1. InGa3As3Sb [Pm], S substituting for As (next to 3 Ga and 1 In), 1 in 12: r²SCAN unit-cell parameter a 6.815 Å, b 4.161 Å, lattice constant c 7.258 Å, average distance from the dopant site to its 4 nearest neighbors 2.585 Å, atomic volume change ΔΩ/Ω<sub>0</sub> 0.065 %
2. CuRhIrBa(11-20) surface [R3m, #160], 4.3-Å-thick slab: r²SCAN density of states N(E) averaged over approximately E<sub>F</sub> ± 0.2 eV 0.501 states/eV per atom, spin polarisation near the Fermi level -25.01 %, largest single-site spin moment (m<sub>max</sub>) 0.653 μB
3. InHf<sub>5</sub> [P4/mmm, #123], neutral point defect V<sub>In</sub>, simulation box of 24 atoms: r²SCAN average outward displacement of the defect's nearest neighbors -0.044 Å, largest host-atom relaxation distance 0.093 Å
4. Sr3NBi [P63/mmc]: r²SCAN average volume per atom 30 Å^3/atom
5. Hf<sub>3</sub>Si<sub>2</sub>, slab cut parallel to the (101) plane, around 8 angstroms thick, outermost hafnium swapped out for titanium: HSE calculated electronic band gap 0.0 eV
6. TiRbSe<sub>2</sub>(001) surface [C2/c, #15], 5.5-Å-thick slab: HSE03 net magnetic moment μ 0.2 μB per atom
7. layered lithium niobite, point defect Si<sub>O</sub>, site fraction 1/16: HSE calculated largest energy gap near the Fermi level 1.506 eV, calculated gap between the highest occupied and lowest unoccupied levels 0.475 eV
8. Zn<sub>4</sub>Ni<sub>2</sub>Y(001) surface [P4<sub>2</sub>/mnm, #136], 8.0-Å-thick slab: optPBE-vdW density of states N(E) averaged over approximately E<sub>F</sub> ± 0.2 eV 0.547 states/eV per atom